Relaxed structures from a DFT study of interstitial Cu at the Ga core of the perfect 60° dislocation in GaAs (F-43m)

They can include metastable forms and reference structures, such as a clean host or a free molecule. Learned potentials proposed many of the starting structures, and made any amorphous part.

The defect in the dipole's cell (As288CuGa288, net moment 1 μB), relaxed in r2SCAN:
577
Lattice="18.9511 -19.7375 -0.8986 22.6495 19.7375 0.508 0 0 16.0337" pbc="T T T"
As 24.775 -0.439 -0.229
As 23.01 -3.712 0.015
Ga 18.335 -2.88 0
Ga 25.313 -2.869 0.018
Ga 23.177 -6.174 0.143
As 16.099 -3.754 0.087
As 20.649 -16.859 0.209
Ga 23.028 -16.025 0.207
As 23.191 -13.558 0.237
As 25.607 -10.273 0.232
Ga 20.927 -9.453 0.224
As 20.872 -6.993 0.165
As 27.957 -6.916 0.209
Ga 16.268 -6.193 0.225
As 30.336 -3.426 0.192
Ga 16.133 -16.034 0.269
As 16.279 -13.58 0.327
Ga 25.555 -12.765 0.253
Ga 18.582 -12.74 0.267
As 18.623 -10.285 0.268
Ga 27.953 -9.437 0.273
Ga 30.298 -5.985 0.277
Ga 14.071 -9.477 0.387
As 14.013 -7.056 0.391
Ga 11.645 -3.018 0.417
As 11.138 -0.643 0.386
As 11.787 -10.283 0.512
Ga 32.877 -2.732 0.491
Ga 9.474 -6.367 0.622
As 7.161 -7.045 0.726
As 9.47 -3.985 0.746
As 40.438 -0.438 0.658
Ga 35.933 0.441 0.707
As 33.522 -0.314 0.764
As 36.475 2.865 0.839
Ga 5.17 -2.856 0.877
Ga 1.207 0.442 1.045
Ga 32.137 3.99 1.017
Ga 34.448 7.051 0.961
As 5.71 -0.44 1.073
Ga 8.136 0.33 1.068
Ga 30.337 0.783 1.062
As 8.823 2.743 1.139
As 32.132 6.375 1.058
As 29.874 3.197 1.186
Ga 27.544 7.103 1.24
Ga 29.812 10.286 1.164
Ga 11.357 3.45 1.267
As 11.314 6.003 1.252
Ga 13.65 6.924 1.329
As 13.656 9.446 1.277
As 27.515 9.516 1.261
Ga 16.001 10.271 1.349
Ga 25.329 13.591 1.342
Ga 25.436 3.749 1.407
As 18.402 6.153 1.41
As 25.305 6.195 1.357
Ga 20.708 6.983 1.406
As 20.667 9.445 1.378
Ga 22.971 10.283 1.353
As 23.026 12.739 1.381
As 16.064 12.758 1.353
Ga 18.424 13.555 1.396
As 25.502 16.042 1.42
As 14.444 -0.544 1.546
As 16.249 2.835 1.465
As 23.203 2.863 1.511
Ga 18.55 3.687 1.495
As 18.624 16.019 1.454
Ga 20.999 16.864 1.464
Ga 16.672 0.386 1.67
Ga 23.605 0.423 1.743
As 21.353 -0.44 1.757
As 28.277 -0.324 1.774
As 19.518 -3.717 2.027
Ga 21.792 -2.881 1.989
As 26.604 -3.646 2.065
Ga 14.932 -2.929 2.074
Ga 28.943 -2.738 2.116
Ga 19.543 -16.021 2.223
Ga 22.042 -12.732 2.242
As 22.094 -10.267 2.23
Ga 24.424 -9.45 2.226
As 17.42 -7.014 2.229
As 24.39 -6.974 2.163
Ga 19.698 -6.171 2.161
Ga 26.716 -6.127 2.188
As 17.209 -16.882 2.259
As 19.713 -13.563 2.263
Ga 15.181 -12.73 2.345
As 29.118 -10.316 2.295
Ga 17.484 -9.46 2.277
As 31.475 -6.884 2.309
As 15.199 -10.295 2.376
Ga 12.871 -6.263 2.413
As 12.75 -3.851 2.401
Ga 10.641 -9.515 2.54
Ga 33.854 -6.122 2.451
As 34.018 -3.64 2.498
As 10.614 -7.119 2.599
Ga 36.457 -2.866 2.565
As 37.007 -0.44 2.681
Ga 39.376 0.42 2.674
Ga 6.073 -6.206 2.756
Ga 8.46 -3.095 2.793
Ga 32.413 0.725 2.772
As 6.157 -3.775 2.856
Ga 35.464 3.785 2.856
As 35.539 6.209 2.941
As 2.274 -0.415 3.046
As 33.174 3.061 2.963
As 9.049 -0.728 3.095
Ga 4.652 0.436 3.076
As 5.207 2.864 3.108
Ga 7.654 3.62 3.138
Ga 31 7.13 3.089
As 30.965 9.528 3.147
Ga 28.711 3.972 3.195
As 7.76 6.113 3.163
As 28.707 6.367 3.232
Ga 10.139 6.891 3.235
As 12.667 2.705 3.31
Ga 12.486 10.322 3.26
Ga 26.388 10.313 3.287
As 26.423 12.746 3.332
Ga 13.146 0.234 3.429
Cu 30.139 1.41 3.402
As 26.575 2.932 3.435
Ga 14.986 3.636 3.426
As 14.877 6.123 3.357
As 21.877 6.162 3.417
Ga 17.204 6.966 3.401
Ga 24.154 7.011 3.365
As 17.178 9.444 3.363
As 24.109 9.46 3.352
Ga 19.507 10.264 3.383
As 19.57 12.729 3.399
Ga 21.899 13.565 3.396
Ga 24.433 16.89 3.441
As 19.76 2.858 3.525
Ga 22.032 3.706 3.498
As 22.097 16.023 3.46
As 17.893 -0.447 3.724
Ga 20.151 0.411 3.719
Ga 27.063 0.52 3.731
As 24.835 -0.42 3.779
As 23.017 -3.703 4.023
Ga 18.334 -2.88 4.009
Ga 25.322 -2.86 4.024
As 16.099 -3.755 4.096
As 20.649 -16.859 4.219
Ga 23.028 -16.024 4.216
As 23.191 -13.557 4.245
As 25.608 -10.273 4.24
Ga 20.929 -9.451 4.232
As 20.875 -6.989 4.173
As 27.959 -6.916 4.215
Ga 16.267 -6.195 4.233
Ga 23.182 -6.168 4.151
As 30.339 -3.422 4.191
Ga 16.124 -16.034 4.274
As 16.277 -13.581 4.335
Ga 25.555 -12.764 4.261
Ga 18.581 -12.739 4.274
As 18.624 -10.284 4.276
Ga 27.953 -9.436 4.28
Ga 30.3 -5.981 4.279
Ga 14.07 -9.479 4.395
As 14.012 -7.058 4.4
Ga 11.644 -3.019 4.426
As 11.138 -0.644 4.395
As 11.786 -10.287 4.52
Ga 32.887 -2.73 4.493
Ga 9.474 -6.369 4.631
As 7.16 -7.048 4.737
As 40.438 -0.437 4.673
As 33.53 -0.312 4.684
Ga 35.93 0.442 4.677
As 9.47 -3.987 4.755
As 36.463 2.867 4.841
Ga 5.169 -2.857 4.886
Ga 32.171 3.979 4.989
Ga 34.449 7.046 4.968
As 5.71 -0.441 5.083
Ga 8.136 0.33 5.077
Ga 1.205 0.443 5.057
As 8.823 2.743 5.148
As 29.914 3.142 5.146
As 32.133 6.365 5.067
Ga 29.813 10.283 5.177
Ga 11.356 3.45 5.275
As 11.314 6.003 5.26
Ga 13.649 6.924 5.337
Ga 27.552 7.088 5.265
As 13.656 9.446 5.285
As 27.519 9.504 5.278
Ga 25.422 3.754 5.429
As 18.403 6.152 5.42
As 25.305 6.197 5.37
Ga 20.708 6.983 5.418
As 20.667 9.444 5.388
Ga 16 10.272 5.358
Ga 22.971 10.282 5.365
As 23.026 12.738 5.391
As 16.063 12.76 5.361
Ga 18.423 13.556 5.406
Ga 25.33 13.589 5.354
As 25.502 16.041 5.431
As 16.25 2.834 5.474
As 23.197 2.859 5.521
Ga 18.552 3.686 5.505
As 18.623 16.02 5.466
Ga 20.997 16.864 5.474
As 14.444 -0.545 5.555
Ga 16.672 0.385 5.681
Ga 23.622 0.42 5.742
As 21.364 -0.441 5.761
As 28.267 -0.362 5.789
Ga 30.337 0.815 5.912
As 19.519 -3.717 6.035
Ga 21.794 -2.882 5.997
As 26.602 -3.657 6.073
Ga 14.931 -2.931 6.082
Ga 28.948 -2.775 6.126
Ga 19.538 -16.021 6.23
Ga 22.04 -12.733 6.25
As 22.093 -10.268 6.238
Ga 24.423 -9.453 6.234
As 17.42 -7.014 6.237
As 24.388 -6.977 6.171
Ga 19.698 -6.171 6.169
Ga 26.715 -6.137 6.195
As 17.201 -16.882 6.266
As 19.71 -13.563 6.271
As 29.117 -10.316 6.303
Ga 17.484 -9.46 6.285
As 31.474 -6.883 6.314
Ga 15.181 -12.73 6.353
As 15.199 -10.296 6.384
Ga 12.869 -6.268 6.422
As 12.749 -3.855 6.409
Ga 10.637 -9.526 6.548
Ga 33.852 -6.12 6.459
As 34.016 -3.634 6.507
As 10.611 -7.127 6.607
Ga 36.452 -2.86 6.574
As 36.972 -0.429 6.684
Ga 39.355 0.422 6.681
Ga 32.602 0.713 6.739
Ga 6.072 -6.208 6.766
Ga 8.459 -3.096 6.802
As 6.157 -3.777 6.865
Ga 35.459 3.785 6.866
As 33.165 3.078 6.976
As 35.539 6.208 6.95
As 9.047 -0.729 7.104
As 2.275 -0.414 7.055
Ga 4.653 0.437 7.085
As 5.207 2.865 7.116
Ga 7.654 3.621 7.147
Ga 30.998 7.106 7.1
Ga 28.721 3.859 7.23
As 7.76 6.113 7.171
As 28.724 6.278 7.228
Ga 10.139 6.891 7.243
As 30.961 9.508 7.156
As 12.666 2.704 7.318
Ga 12.486 10.322 7.267
Ga 26.392 10.305 7.3
As 26.424 12.74 7.343
Ga 13.143 0.233 7.436
As 26.562 2.891 7.438
Ga 14.985 3.636 7.434
As 14.876 6.122 7.365
As 21.879 6.16 7.428
Ga 17.203 6.966 7.409
Ga 24.156 7.009 7.381
As 17.177 9.443 7.371
As 24.11 9.458 7.363
Ga 19.505 10.264 7.391
As 19.57 12.729 7.407
Ga 21.898 13.565 7.405
Ga 24.432 16.891 7.449
As 19.763 2.857 7.536
Ga 22.036 3.703 7.513
As 22.097 16.023 7.469
As 17.9 -0.446 7.731
Ga 20.161 0.41 7.726
As 24.82 -0.442 7.794
Ga 27.043 0.483 7.75
As 23.013 -3.712 8.032
Ga 18.335 -2.88 8.017
Ga 25.319 -2.877 8.035
As 16.099 -3.755 8.104
As 20.646 -16.858 8.226
Ga 23.027 -16.024 8.224
As 25.607 -10.274 8.249
Ga 20.927 -9.453 8.24
As 20.873 -6.993 8.181
As 27.957 -6.92 8.224
Ga 16.267 -6.195 8.241
Ga 23.179 -6.174 8.16
As 30.336 -3.435 8.205
Ga 16.121 -16.036 8.283
As 16.275 -13.582 8.344
As 23.19 -13.558 8.253
Ga 25.554 -12.765 8.269
Ga 18.579 -12.741 8.283
As 18.623 -10.286 8.284
Ga 27.953 -9.439 8.289
Ga 30.299 -5.991 8.29
Ga 14.068 -9.482 8.403
As 14.011 -7.06 8.408
Ga 11.643 -3.022 8.434
As 11.136 -0.647 8.402
As 11.784 -10.292 8.529
Ga 32.877 -2.738 8.504
Ga 9.473 -6.373 8.639
As 7.16 -7.055 8.743
As 40.43 -0.436 8.676
As 33.505 -0.316 8.728
Ga 35.916 0.444 8.699
As 9.469 -3.99 8.762
Ga 5.169 -2.856 8.894
As 36.458 2.868 8.853
Ga 32.138 3.961 9.021
Ga 34.445 7.04 8.977
As 5.71 -0.44 9.091
Ga 8.135 0.33 9.085
Ga 1.201 0.444 9.063
As 32.132 6.351 9.08
As 8.823 2.743 9.156
As 29.903 3.105 9.197
Ga 29.813 10.274 9.183
Ga 11.356 3.451 9.283
As 11.314 6.003 9.268
Ga 13.649 6.924 9.345
Ga 27.574 7.043 9.266
As 13.655 9.446 9.293
As 27.527 9.472 9.278
As 18.401 6.152 9.427
As 25.315 6.182 9.377
Ga 20.706 6.983 9.425
As 20.665 9.444 9.396
Ga 15.999 10.272 9.366
Ga 22.969 10.282 9.372
As 23.025 12.739 9.399
As 16.062 12.76 9.368
Ga 18.422 13.557 9.413
Ga 25.328 13.593 9.359
As 25.501 16.043 9.438
As 16.249 2.834 9.482
As 23.21 2.855 9.533
Ga 18.55 3.686 9.513
Ga 25.445 3.738 9.454
As 18.62 16.022 9.472
Ga 20.995 16.865 9.482
As 14.443 -0.546 9.561
Ga 16.671 0.385 9.685
As 21.366 -0.442 9.773
As 28.274 -0.364 9.806
Ga 23.626 0.416 9.76
As 19.518 -3.717 10.043
Ga 21.794 -2.883 10.006
As 26.603 -3.66 10.084
Ga 14.931 -2.931 10.09
Ga 28.949 -2.777 10.14
Ga 30.275 0.887 10.083
Ga 19.538 -16.021 10.239
As 22.093 -10.269 10.247
Ga 24.423 -9.454 10.243
As 17.42 -7.014 10.246
As 24.388 -6.978 10.18
Ga 19.698 -6.172 10.177
Ga 26.715 -6.139 10.205
As 17.201 -16.881 10.274
As 19.71 -13.563 10.279
Ga 22.04 -12.734 10.258
As 29.117 -10.318 10.312
Ga 17.483 -9.46 10.294
As 31.473 -6.887 10.326
Ga 15.18 -12.73 10.363
As 15.198 -10.296 10.393
Ga 12.869 -6.267 10.43
As 12.748 -3.854 10.417
Ga 33.852 -6.125 10.467
As 34.014 -3.641 10.514
Ga 10.638 -9.525 10.557
As 10.612 -7.126 10.616
Ga 36.451 -2.865 10.583
As 36.978 -0.435 10.69
Ga 39.36 0.422 10.689
Ga 6.072 -6.208 10.77
Ga 8.46 -3.096 10.809
Ga 32.576 0.726 10.78
As 6.158 -3.777 10.871
Ga 35.458 3.788 10.878
As 33.167 3.081 11
As 35.538 6.21 10.962
As 9.049 -0.729 11.111
As 2.271 -0.413 11.062
Ga 4.65 0.437 11.093
As 5.206 2.864 11.124
Ga 30.995 7.108 11.111
Ga 7.654 3.62 11.155
As 7.76 6.112 11.18
As 30.964 9.511 11.165
As 12.666 2.705 11.326
Ga 28.784 3.868 11.254
As 28.725 6.284 11.265
Ga 10.138 6.89 11.252
Ga 12.485 10.32 11.277
Ga 26.392 10.304 11.29
As 26.424 12.74 11.341
Ga 13.146 0.234 11.444
Ga 14.985 3.637 11.442
As 14.876 6.123 11.373
As 21.88 6.159 11.432
Ga 17.203 6.967 11.417
Ga 24.159 7.005 11.384
As 17.176 9.445 11.38
As 24.111 9.454 11.366
Ga 19.505 10.265 11.399
As 19.569 12.73 11.415
Ga 21.897 13.566 11.412
As 19.762 2.857 11.542
As 26.603 2.907 11.462
Ga 22.036 3.703 11.518
As 22.096 16.024 11.476
Ga 24.431 16.892 11.457
As 17.892 -0.448 11.737
Ga 20.151 0.409 11.73
As 24.836 -0.432 11.81
Ga 27.064 0.494 11.775
As 23.015 -3.709 12.04
Ga 18.333 -2.882 12.025
Ga 25.321 -2.871 12.046
As 16.098 -3.756 12.112
As 20.647 -16.859 12.234
Ga 23.027 -16.025 12.232
Ga 20.928 -9.452 12.249
As 20.873 -6.992 12.19
As 27.955 -6.921 12.235
Ga 16.266 -6.196 12.25
Ga 23.18 -6.172 12.168
As 30.331 -3.439 12.219
Ga 16.126 -16.034 12.293
As 23.19 -13.558 12.262
Ga 25.554 -12.766 12.278
Ga 18.581 -12.74 12.292
As 18.623 -10.285 12.293
As 25.606 -10.275 12.258
Ga 27.952 -9.44 12.298
Ga 30.297 -5.993 12.3
As 16.277 -13.58 12.352
Ga 14.067 -9.483 12.412
As 14.01 -7.061 12.416
Ga 11.645 -3.019 12.442
As 11.138 -0.645 12.41
As 11.783 -10.294 12.539
Ga 32.87 -2.76 12.513
Ga 9.474 -6.369 12.647
As 40.428 -0.436 12.687
As 33.526 -0.343 12.72
Ga 35.939 0.446 12.71
As 7.161 -7.048 12.75
As 9.47 -3.987 12.771
Ga 5.17 -2.856 12.901
As 36.462 2.87 12.863
Ga 32.122 3.955 13.039
Ga 34.44 7.037 12.989
As 5.71 -0.44 13.097
Ga 8.136 0.33 13.092
Ga 1.2 0.443 13.072
As 32.126 6.347 13.092
As 8.823 2.743 13.164
Ga 29.812 10.283 13.189
As 29.915 3.047 13.259
Ga 11.356 3.451 13.292
As 11.314 6.003 13.277
Ga 27.552 7.09 13.261
As 13.655 9.446 13.303
As 27.517 9.506 13.281
As 18.402 6.152 13.434
As 25.311 6.186 13.383
Ga 13.649 6.924 13.354
Ga 20.708 6.982 13.431
As 20.667 9.444 13.402
Ga 15.999 10.272 13.375
Ga 22.971 10.282 13.376
As 23.026 12.738 13.405
As 16.061 12.761 13.379
Ga 18.422 13.557 13.422
Ga 25.33 13.59 13.363
As 25.503 16.041 13.443
As 16.249 2.835 13.49
As 23.207 2.862 13.536
Ga 18.551 3.686 13.52
Ga 25.446 3.738 13.459
As 18.621 16.021 13.481
Ga 20.996 16.865 13.49
As 14.444 -0.544 13.571
Ga 16.672 0.386 13.695
As 21.351 -0.443 13.773
As 28.284 -0.356 13.843
Ga 23.603 0.421 13.755
Ga 21.792 -2.883 14.013
As 19.517 -3.718 14.051
As 26.601 -3.657 14.094
Ga 14.932 -2.929 14.099
Ga 19.541 -16.022 14.247
As 24.387 -6.978 14.189
Ga 19.697 -6.172 14.186
Ga 26.713 -6.136 14.215
Ga 28.944 -2.767 14.155
As 17.204 -16.882 14.283
As 19.711 -13.564 14.288
Ga 22.041 -12.734 14.267
As 22.093 -10.269 14.255
As 29.117 -10.317 14.321
Ga 17.484 -9.46 14.302
Ga 24.423 -9.453 14.251
As 17.42 -7.014 14.254
As 31.473 -6.884 14.337
Ga 30.28 0.856 14.343
Ga 15.184 -12.729 14.372
As 15.199 -10.295 14.401
Ga 12.871 -6.264 14.438
As 12.749 -3.852 14.426
Ga 33.851 -6.123 14.48
As 34.014 -3.637 14.529
Ga 10.639 -9.518 14.564
As 10.614 -7.121 14.624
Ga 36.452 -2.863 14.592
As 36.974 -0.432 14.712
Ga 39.358 0.422 14.701
Ga 6.073 -6.205 14.779
Ga 8.46 -3.094 14.817
Ga 32.69 0.72 14.782
As 6.158 -3.774 14.88
Ga 35.473 3.789 14.895
As 33.175 3.095 15.013
As 35.542 6.212 14.971
As 9.049 -0.727 15.119
As 2.275 -0.416 15.068
Ga 4.653 0.436 15.1
As 5.207 2.864 15.132
Ga 30.988 7.123 15.112
Ga 7.654 3.62 15.163
Ga 28.748 3.951 15.209
As 7.76 6.113 15.188
As 30.964 9.523 15.171
As 12.666 2.705 15.334
As 28.7 6.349 15.254
Ga 10.139 6.891 15.261
Ga 12.485 10.321 15.286
Ga 26.388 10.315 15.302
As 14.876 6.123 15.382
As 21.879 6.161 15.44
Ga 17.204 6.966 15.425
Ga 24.156 7.011 15.387
As 17.178 9.444 15.387
As 24.109 9.46 15.374
Ga 19.507 10.263 15.406
As 19.571 12.729 15.422
As 26.422 12.748 15.352
Ga 21.9 13.564 15.419
Ga 13.145 0.235 15.453
As 19.761 2.858 15.549
As 26.602 2.905 15.462
Ga 14.986 3.637 15.45
Ga 22.034 3.704 15.523
As 22.098 16.022 15.483
Ga 24.434 16.889 15.464
As 17.896 -0.446 15.747
Ga 20.155 0.411 15.741
Ga 26.994 0.465 15.77
